Relaxed structures from a DFT study of Sn on C's site at the 30° Shockley partial in C (Fd-3m)

They can include metastable forms and reference structures, such as a clean host or a free molecule. Learned potentials proposed many of the starting structures, and made any amorphous part.

The host after the guest has left (C576), relaxed in r2SCAN:
576
Lattice="13.4648 -12.3769 0.6472 12.7765 12.3769 -0.4994 0 0 10.0687" pbc="T T T"
C 7.854 4.357 -0.158
C 7.853 5.921 -0.174
C 10.809 3.853 -0.055
C 16.619 4.38 -0.075
C 12.252 5.91 -0.052
C 16.608 5.912 -0.085
C 9.324 6.433 -0.107
C 18.053 6.427 -0.127
C 9.336 7.986 -0.087
C 9.399 1.784 -0.022
C 13.775 1.8 0.012
C 10.845 2.311 -0.015
C 15.211 2.32 -0.011
C 15.179 3.859 -0.043
C 12.264 4.368 -0.043
C 13.707 6.422 -0.048
C 13.715 7.962 -0.033
C 10.811 8.489 -0.037
C 15.165 8.471 -0.042
C 10.849 10.033 0.013
C 15.188 10.011 -0.005
C 12.323 10.547 0.039
C 8.112 -0.292 0.135
C 12.398 -0.261 0.086
C 9.505 0.238 0.078
C 13.834 0.257 0.066
C 8.138 -1.853 0.208
C 18.378 -4.36 0.309
C 6.732 -3.942 0.313
C 6.731 -2.455 0.305
C 5.277 -4.431 0.375
C 19.854 -3.831 0.379
C 19.858 -2.263 0.36
C 3.846 -1.859 0.47
C 21.393 -1.779 0.596
C 3.88 -0.281 0.562
C 2.499 0.251 0.626
C 20.266 0.429 0.659
C 2.624 1.816 0.744
C 25.869 -0.263 0.776
C 21.578 -0.223 0.806
C 24.446 0.268 0.813
C 4.125 2.318 0.807
C 4.157 3.864 0.866
C 20.253 1.902 1.023
C 21.674 2.396 0.975
C 21.683 3.916 1.004
C 5.64 4.36 0.98
C 7.117 6.447 1.048
C 8.603 3.844 1.141
C 18.784 4.413 1.122
C 18.779 5.932 1.117
C 6.021 -0.436 1.204
C 18.965 -0.205 1.248
C 7.179 1.746 1.157
C 8.635 2.296 1.189
C 17.372 2.341 1.209
C 13 3.855 1.226
C 17.348 3.878 1.178
C 10.067 4.366 1.181
C 14.446 4.371 1.216
C 10.058 5.914 1.17
C 14.434 5.909 1.206
C 11.523 6.425 1.201
C 15.881 6.422 1.186
C 11.534 7.969 1.22
C 15.885 7.955 1.196
C 12.997 8.48 1.237
C 14.573 -0.256 1.342
C 11.656 0.252 1.335
C 16.001 0.266 1.316
C 11.591 1.796 1.268
C 15.945 1.811 1.255
C 13.034 2.314 1.259
C 13.031 10.022 1.28
C 14.488 10.537 1.281
C 11.742 -10.541 1.391
C 13.201 -10.027 1.391
C 13.235 -8.484 1.433
C 14.698 -7.973 1.449
C 13.232 -3.858 1.443
C 13.197 -2.317 1.41
C 10.285 -1.814 1.419
C 14.64 -1.799 1.402
C 10.225 -0.271 1.362
C 7.343 0.203 1.353
C 10.349 -7.956 1.471
C 10.351 -6.425 1.482
C 14.71 -6.429 1.467
C 11.798 -5.911 1.462
C 16.174 -5.917 1.499
C 11.786 -4.374 1.453
C 16.167 -4.368 1.488
C 8.883 -3.881 1.498
C 17.632 -3.845 1.527
C 8.858 -2.344 1.466
C 17.604 -2.293 1.477
C 19.075 -1.742 1.502
C 19.114 -6.45 1.622
C 7.452 -5.935 1.564
C 7.447 -4.415 1.559
C 6.005 -1.908 1.552
C 20.591 -4.362 1.691
C 4.553 -3.916 1.658
C 4.568 -2.392 1.673
C 22.072 -3.865 1.806
C 4.732 0.214 1.796
C 22.102 -2.313 1.867
C 23.597 -1.814 1.93
C 1.781 -0.271 1.866
C 0.365 0.259 1.902
C 23.687 -0.25 2.06
C 22.247 0.298 2.119
C 4.86 1.766 2.061
C 22.351 1.855 2.201
C 6.381 2.248 2.306
C 6.381 3.824 2.288
C 20.959 4.413 2.292
C 7.853 5.92 2.343
C 19.534 2.349 2.36
C 19.519 3.894 2.351
C 7.854 4.356 2.359
C 16.618 4.384 2.442
C 16.607 5.916 2.432
C 9.324 6.432 2.41
C 18.052 6.438 2.39
C 9.336 7.984 2.429
C 18.211 0.297 2.523
C 9.39 1.783 2.498
C 13.774 1.801 2.53
C 18.116 1.831 2.457
C 10.842 2.309 2.503
C 15.209 2.321 2.506
C 10.808 3.852 2.463
C 15.178 3.861 2.474
C 12.263 4.368 2.475
C 12.252 5.91 2.466
C 13.708 6.423 2.47
C 13.717 7.964 2.485
C 10.812 8.488 2.478
C 15.171 8.474 2.475
C 10.85 10.031 2.528
C 15.201 10.015 2.51
C 13.91 -10.55 2.633
C 12.4 -0.26 2.603
C 16.766 -0.244 2.577
C 9.466 0.241 2.609
C 13.831 0.257 2.583
C 12.321 10.546 2.553
C 11.031 -10.019 2.676
C 15.382 -10.035 2.658
C 11.061 -8.477 2.711
C 15.42 -8.491 2.708
C 12.515 -7.967 2.702
C 12.524 -6.426 2.716
C 13.979 -5.913 2.72
C 9.614 -4.387 2.744
C 13.968 -4.371 2.711
C 11.053 -3.864 2.712
C 15.424 -3.855 2.723
C 11.022 -2.325 2.68
C 15.389 -2.312 2.683
C 8.116 -1.834 2.729
C 12.458 -1.804 2.656
C 16.841 -1.786 2.688
C 8.021 -0.3 2.663
C 16.895 -7.987 2.757
C 8.18 -6.441 2.796
C 16.908 -6.435 2.776
C 9.624 -5.919 2.754
C 18.379 -5.923 2.843
C 18.377 -4.359 2.827
C 6.713 -3.897 2.835
C 6.698 -2.353 2.826
C 5.272 -4.417 2.894
C 19.851 -3.828 2.898
C 19.85 -2.251 2.88
C 3.881 -1.859 2.985
C 21.372 -1.769 3.125
C 3.984 -0.301 3.067
C 2.545 0.246 3.126
C 25.867 -0.262 3.284
C 24.451 0.267 3.32
C 2.635 1.811 3.256
C 4.13 2.31 3.319
C 21.5 -0.217 3.39
C 4.16 3.861 3.38
C 21.664 2.389 3.513
C 21.679 3.913 3.528
C 5.641 4.358 3.495
C 20.227 1.905 3.634
C 18.785 4.412 3.627
C 18.779 5.931 3.623
C 7.117 6.447 3.564
C 7.157 1.739 3.684
C 8.628 2.29 3.709
C 17.374 2.341 3.72
C 8.6 3.841 3.659
C 13 3.855 3.743
C 17.349 3.878 3.688
C 10.065 4.365 3.698
C 14.446 4.371 3.733
C 10.057 5.914 3.687
C 14.434 5.908 3.724
C 11.522 6.425 3.719
C 15.88 6.421 3.704
C 11.534 7.97 3.737
C 15.883 7.953 3.715
C 18.889 -0.207 3.833
C 11.659 0.252 3.844
C 16.007 0.268 3.824
C 11.592 1.796 3.784
C 15.947 1.811 3.767
C 13.034 2.314 3.776
C 12.997 8.481 3.753
C 13.031 10.024 3.795
C 14.49 10.538 3.795
C 11.743 -10.541 3.905
C 13.2 -10.026 3.906
C 13.235 -8.483 3.949
C 13.198 -2.317 3.927
C 10.287 -1.814 3.931
C 14.641 -1.799 3.918
C 10.231 -0.27 3.87
C 14.576 -0.256 3.851
C 7.267 0.202 3.938
C 10.347 -7.958 3.99
C 14.698 -7.973 3.966
C 10.35 -6.426 4
C 14.709 -6.429 3.985
C 11.798 -5.912 3.98
C 16.173 -5.917 4.016
C 11.785 -4.374 3.97
C 16.165 -4.369 4.005
C 8.884 -3.882 4.008
C 13.232 -3.858 3.96
C 17.628 -3.847 4.045
C 8.86 -2.344 3.978
C 17.597 -2.299 3.997
C 19.053 -1.749 4.029
C 20.21 0.433 3.983
C 19.115 -6.451 4.138
C 7.453 -5.936 4.069
C 7.447 -4.416 4.064
C 20.592 -4.363 4.206
C 4.549 -3.919 4.182
C 4.558 -2.4 4.211
C 5.979 -1.905 4.163
C 22.075 -3.868 4.32
C 22.107 -2.321 4.379
C 23.608 -1.819 4.442
C 1.786 -0.271 4.373
C 4.654 0.22 4.38
C 0.363 0.259 4.41
C 5.966 -0.433 4.527
C 23.733 -0.255 4.56
C 22.352 0.278 4.624
C 4.839 1.776 4.59
C 22.385 1.856 4.716
C 6.374 2.26 4.826
C 6.378 3.828 4.807
C 20.955 4.428 4.811
C 19.501 2.452 4.881
C 19.499 3.939 4.873
C 7.854 4.357 4.877
C 7.853 5.921 4.861
C 16.608 5.912 4.949
C 9.324 6.433 4.928
C 18.053 6.427 4.907
C 9.336 7.986 4.947
C 9.399 1.784 5.013
C 13.775 1.8 5.047
C 18.093 1.85 4.978
C 10.845 2.311 5.019
C 15.211 2.32 5.024
C 10.809 3.853 4.979
C 15.179 3.859 4.991
C 12.264 4.368 4.992
C 16.619 4.38 4.959
C 12.252 5.91 4.983
C 13.707 6.422 4.987
C 13.715 7.962 5.002
C 10.811 8.489 4.997
C 15.165 8.471 4.993
C 10.849 10.033 5.048
C 15.188 10.011 5.029
C 13.909 -10.55 5.148
C 12.398 -0.261 5.12
C 16.727 -0.241 5.108
C 9.505 0.238 5.112
C 13.834 0.257 5.1
C 18.119 0.288 5.051
C 12.323 10.547 5.073
C 11.044 -10.014 5.191
C 15.383 -10.037 5.173
C 11.066 -8.475 5.228
C 15.42 -8.493 5.223
C 12.517 -7.965 5.219
C 12.525 -6.425 5.234
C 13.979 -5.913 5.238
C 13.968 -4.372 5.229
C 11.052 -3.863 5.229
C 15.422 -3.856 5.241
C 11.021 -2.323 5.197
C 15.387 -2.314 5.201
C 8.138 -1.853 5.242
C 12.457 -1.804 5.174
C 16.833 -1.787 5.208
C 8.112 -0.292 5.17
C 16.896 -7.989 5.273
C 8.179 -6.43 5.313
C 16.908 -6.436 5.293
C 9.624 -5.915 5.271
C 9.612 -4.384 5.261
C 18.378 -4.36 5.344
C 6.732 -3.942 5.348
C 6.731 -2.455 5.339
C 18.379 -5.924 5.36
C 5.277 -4.431 5.41
C 19.854 -3.832 5.413
C 19.858 -2.263 5.394
C 3.846 -1.859 5.504
C 21.393 -1.779 5.63
C 3.88 -0.281 5.596
C 2.499 0.251 5.66
C 20.266 0.429 5.694
C 25.869 -0.263 5.81
C 21.578 -0.223 5.841
C 24.446 0.268 5.847
C 2.624 1.816 5.779
C 4.125 2.318 5.841
C 4.157 3.864 5.901
C 21.674 2.396 6.01
C 21.683 3.916 6.039
C 5.64 4.36 6.014
C 20.253 1.902 6.058
C 7.117 6.447 6.082
C 6.021 -0.436 6.238
C 7.179 1.746 6.191
C 8.635 2.296 6.223
C 17.372 2.341 6.243
C 8.603 3.844 6.176
C 17.348 3.878 6.212
C 10.067 4.366 6.215
C 14.446 4.371 6.25
C 18.784 4.413 6.157
C 10.058 5.914 6.205
C 14.434 5.909 6.241
C 18.779 5.932 6.152
C 11.523 6.425 6.236
C 15.881 6.422 6.221
C 15.885 7.955 6.23
C 18.965 -0.205 6.282
C 11.591 1.796 6.302
C 15.945 1.811 6.289
C 13.034 2.314 6.294
C 13 3.855 6.26
C 11.534 7.969 6.254
C 12.997 8.48 6.271
C 13.031 10.022 6.314
C 14.488 10.537 6.316
C 11.742 -10.541 6.425
C 13.201 -10.027 6.426
C 13.197 -2.317 6.444
C 14.64 -1.799 6.437
C 10.225 -0.271 6.396
C 14.573 -0.256 6.376
C 7.343 0.203 6.388
C 11.656 0.252 6.369
C 16.001 0.266 6.35
C 13.235 -8.484 6.467
C 10.349 -7.956 6.505
C 14.698 -7.973 6.483
C 10.351 -6.425 6.516
C 14.71 -6.429 6.502
C 11.798 -5.911 6.497
C 16.174 -5.917 6.533
C 11.786 -4.374 6.487
C 16.167 -4.368 6.522
C 8.883 -3.881 6.532
C 13.232 -3.858 6.477
C 8.858 -2.344 6.5
C 17.604 -2.293 6.512
C 10.285 -1.814 6.454
C 19.075 -1.742 6.536
C 7.452 -5.935 6.598
C 7.447 -4.415 6.593
C 17.632 -3.845 6.561
C 6.005 -1.908 6.586
C 19.114 -6.45 6.656
C 20.591 -4.362 6.725
C 4.553 -3.916 6.693
C 4.568 -2.392 6.708
C 22.072 -3.865 6.84
C 4.732 0.214 6.831
C 22.102 -2.313 6.901
C 1.781 -0.271 6.9
C 0.365 0.259 6.936
C 23.597 -1.814 6.964
C 23.687 -0.25 7.094
C 4.86 1.766 7.096
C 22.247 0.298 7.153
C 22.351 1.855 7.235
C 6.381 2.248 7.34
C 6.381 3.824 7.323
C 20.959 4.413 7.327
C 19.534 2.349 7.395
C 19.519 3.894 7.386
C 7.854 4.356 7.393
C 7.853 5.92 7.378
C 9.324 6.432 7.444
C 18.052 6.438 7.424
C 9.39 1.783 7.533
C 18.116 1.831 7.491
C 10.842 2.309 7.538
C 15.209 2.321 7.541
C 10.808 3.852 7.497
C 15.178 3.861 7.509
C 12.263 4.368 7.509
C 16.618 4.384 7.476
C 12.252 5.91 7.5
C 16.607 5.916 7.467
C 13.708 6.423 7.504
C 9.336 7.984 7.463
C 13.717 7.964 7.519
C 10.812 8.488 7.512
C 15.171 8.474 7.509
C 15.201 10.015 7.545
C 12.4 -0.26 7.637
C 16.766 -0.244 7.612
C 9.466 0.241 7.643
C 13.831 0.257 7.617
C 18.211 0.297 7.557
C 13.774 1.801 7.564
C 10.85 10.031 7.563
C 12.321 10.546 7.587
C 13.91 -10.55 7.668
C 11.031 -10.019 7.71
C 15.382 -10.035 7.692
C 11.061 -8.477 7.745
C 15.42 -8.491 7.742
C 12.515 -7.967 7.736
C 13.968 -4.371 7.746
C 11.053 -3.864 7.746
C 11.022 -2.325 7.714
C 15.389 -2.312 7.717
C 12.458 -1.804 7.691
C 16.841 -1.786 7.722
C 8.021 -0.3 7.697
C 16.895 -7.987 7.792
C 8.18 -6.441 7.83
C 12.524 -6.426 7.751
C 16.908 -6.435 7.811
C 9.624 -5.919 7.788
C 13.979 -5.913 7.755
C 9.614 -4.387 7.778
C 15.424 -3.855 7.758
C 8.116 -1.834 7.764
C 18.379 -5.923 7.877
C 5.272 -4.417 7.928
C 18.377 -4.359 7.861
C 6.713 -3.897 7.869
C 19.851 -3.828 7.932
C 6.698 -2.353 7.86
C 19.85 -2.251 7.915
C 3.881 -1.859 8.019
C 3.984 -0.301 8.102
C 21.372 -1.769 8.159
C 2.545 0.246 8.161
C 25.867 -0.262 8.318
C 2.635 1.811 8.291
C 21.5 -0.217 8.424
C 24.451 0.267 8.355
C 4.13 2.31 8.354
C 4.16 3.861 8.415
C 21.664 2.389 8.547
C 5.641 4.358 8.53
C 21.679 3.913 8.562
C 7.117 6.447 8.598
C 7.157 1.739 8.718
C 20.227 1.905 8.669
C 8.628 2.29 8.743
C 8.6 3.841 8.694
C 17.349 3.878 8.723
C 10.065 4.365 8.733
C 18.785 4.412 8.662
C 10.057 5.914 8.722
C 18.779 5.931 8.657
C 15.88 6.421 8.739
C 15.883 7.953 8.75
C 11.592 1.796 8.818
C 15.947 1.811 8.801
C 13.034 2.314 8.81
C 17.374 2.341 8.754
C 13 3.855 8.777
C 14.446 4.371 8.767
C 14.434 5.908 8.758
C 11.522 6.425 8.753
C 11.534 7.97 8.771
C 12.997 8.481 8.788
C 13.031 10.024 8.829
C 14.49 10.538 8.83
C 11.743 -10.541 8.939
C 13.2 -10.026 8.941
C 10.231 -0.27 8.904
C 14.576 -0.256 8.886
C 18.889 -0.207 8.867
C 11.659 0.252 8.879
C 16.007 0.268 8.859
C 13.235 -8.483 8.984
C 10.347 -7.958 9.025
C 14.698 -7.973 9.001
C 10.35 -6.426 9.034
C 14.709 -6.429 9.019
C 11.798 -5.912 9.014
C 11.785 -4.374 9.005
C 16.165 -4.369 9.04
C 8.884 -3.882 9.043
C 13.232 -3.858 8.995
C 8.86 -2.344 9.012
C 13.198 -2.317 8.961
C 17.597 -2.299 9.031
C 10.287 -1.814 8.965
C 14.641 -1.799 8.952
C 7.267 0.202 8.972
C 20.21 0.432 9.017
C 7.453 -5.936 9.103
C 16.173 -5.917 9.05
C 7.447 -4.416 9.098
C 17.628 -3.847 9.079
C 19.053 -1.749 9.063
C 19.115 -6.451 9.172
C 20.592 -4.363 9.24
C 4.549 -3.919 9.216
C 4.558 -2.4 9.245
C 5.979 -1.905 9.197
C 22.075 -3.868 9.354
C 22.107 -2.321 9.414
C 1.786 -0.271 9.408
C 4.654 0.22 9.414
C 0.363 0.259 9.444
C 23.608 -1.819 9.476
C 5.966 -0.433 9.561
C 23.733 -0.255 9.595
C 4.839 1.776 9.625
C 22.352 0.278 9.659
C 22.385 1.856 9.751
C 6.378 3.828 9.841
C 20.955 4.428 9.845
C 6.374 2.26 9.861
C 19.501 2.452 9.916
C 19.499 3.939 9.907
C 18.093 1.85 10.013
C 16.727 -0.241 10.142
C 18.119 0.288 10.085
C 13.909 -10.55 10.182
C 11.044 -10.014 10.226
C 15.383 -10.037 10.207
C 11.021 -2.323 10.231
C 15.387 -2.314 10.236
C 12.457 -1.804 10.208
C 16.833 -1.787 10.242
C 11.066 -8.475 10.262
C 15.42 -8.493 10.258
C 12.517 -7.965 10.253
C 16.896 -7.989 10.308
C 8.179 -6.43 10.347
C 12.525 -6.425 10.268
C 16.908 -6.436 10.327
C 9.624 -5.915 10.305
C 13.979 -5.913 10.272
C 9.612 -4.384 10.295
C 13.968 -4.372 10.263
C 11.052 -3.863 10.263
C 15.422 -3.856 10.275
C 18.379 -5.924 10.394
